## NbCo2Te3 [P21/m], neutral Co vacancy (9-fold site), 24-atom cell, from the pure elements
LDA results
remark: doubtful: it includes the strain energy of another functional's geometry
ΔE_f: 0.55 eV

## Al4 Co1 Cu1 [P3m1], neutral missing aluminum atom (VAl) (next to 12 Al), 24-atom cell
PBEsol+DMFT results
largest persistent d-electron local moment in the paramagnet: 0.376 Bohr magnetons
largest instantaneous d-shell magnetic moment: 1.409 Bohr magnetons

## P1 Rb1 Zn1 [P-6m2], (11-20) slab, 10.1 Å film
HISS+SOC results
CBM depth below vacuum: 1.88 eV

## Ag1 Sc2 Zr2 [I4/mmm], (110) slab, 4.5 Å film
r²SCAN+D3(BJ) results
γ_surf: 1.48 J m⁻²

## Cr9Li2Si16 [P1], far pair
GAM results
remark: doubtful: the moment doesn't fit the electron count, so bands are partly filled on this k-mesh
net spin magnetisation per cell: 5.853 Bohr magnetons
max. atomic spin moment m_s: 0.831 Bohr magnetons

## Bi2 O4 Sr1 [R-3m], free-standing 2D crystal, 1 layer
rev-vdW-DF2 results
energy of cleavage: 0.30 J m⁻²

## Co3 Mn1 Ti4 [P4/mmm]
PBEsol+DMFT results
calculated bandgap energy: 0.00 eV

## TiWSi [Pnma], neutral Si-on-W antisite, 24-atom cell, from the pure elements
r²SCAN-L results
remark: doubtful: it includes the strain energy of another functional's geometry
ΔE_f: 1.33 eV

## F5 Pd2 [P-1], fluorine-site sulfur (SF) (site 2 of 3), 1 in 20
PBEsol results
substitution energy E_sub: 1.74 eV

## Ge1 Ir2 Si1 Ti2 [P-6m2]
RPA@r²SCAN results
formation energy from the elements: -0.78 eV per atom

## HfPtS3Se [Pm], sheet, 2 layers
r²SCAN+D3(BJ) results
remark: doubtful
ionisation energy: 6.41 eV

## Au4 La5 Ni4 Y1 [P-1]
r2SCAN results
ρ: 9.136 g cm⁻³
average nearest-neighbor distance: 2.695 angstrom
lattice parameter a: 5.904 angstrom
length of lattice vector b: 7.898 angstrom
cell length c: 8.164 angstrom
La–neighbour distance averaged over the 8 closest atoms: 3.105 angstrom